Simulation summary

DFT-HSE06 gives BTe (C2/m) a calculated lowest direct bandgap of 2.62 eV, a calculated fundamental gap including spin–orbit effects of 2.31 eV, a calculated density of 4.89 g/cm3 and a decomposition energy ΔEd (compound minus competing phases) of 88 meV/atom.

DFT-r2SCAN predicts that a (112)-oriented CoCuBe₂ surface (P4/mmm) has a vacuum work function of 4.52 eV.

DFT-r2SCAN gives Fe₄CoP₄ (Cm) a net magnetic moment μ of 0.00 μ_B/atom.

DFT-r2SCAN gives BaYPt₄ (F4̄3m) a shear modulus of elasticity of 46 GPa and a Young's modulus of 125 GPa.

DFT-r2SCAN predicts that SrRhGe₃ (P4/nmm) (remark: the magnetic order is undecided) has a maximum local magnetic moment of 0.33 μB, a saturation magnetic polarisation Js of 0.00 T, an abs(P(EF)) of 0.00 % and a ferromagnetic stabilization energy relative to the lowest competing magnetic order of 0.0 meV per magnetic atom.

DFT-r2SCAN predicts that BaSrTiO4 (P4/nmm) has a shear modulus of elasticity of 67 GPa and a Young's modulus of 170 GPa.

DFT-r2SCAN gives silver(III) oxide (Fdd2) a net magnetic moment μ of 0.00 μ_B/atom.

DFT-HSE06 gives sodium tellurate (Pbcn) a calculated lowest direct bandgap of 3.89 eV and a calculated fundamental gap including spin–orbit effects of 3.90 eV.

r²SCAN+D4 gives BiAl2O3F3 (P63cm) a mean atomic volume of 12.4 Å³ per atom.

the study of adsorption in HSE06+D4 (starting from r²SCAN's structures) gives a (111)-oriented ordered Hf₀.₂₅Zr₀.₇₅O₂ surface (P4̄2m) (remark: on one of two sides that nearly tie) a F adsorption energy (HSE06+D4) of 0.82 eV.

DFT-r2SCAN predicts that a V_N× center in Sc₂AlN₃ (C2/m) has a vacancy-induced Δμ_tot of 0.00 μB.

DFT-r2SCAN gives Nb₄Mn₃Fe (Im3̄m) a formation enthalpy of 0.04 eV atom⁻¹.